According to r2SCAN, orthorhombic CN (No. 58) has a one-dimensional r.m.s. amplitude of vibration of carbon atoms at 0 K of 0.041 Å and a one-dimensional r.m.s. amplitude of vibration of nitrogen atoms at 0 K of 0.042 Å.
At the PBEsol+SOC level, D023 HfAl$_3$ shows an ω$_p$ (E ∥ a) of 4.9 eV and a ħω_p,c of 3.5 eV.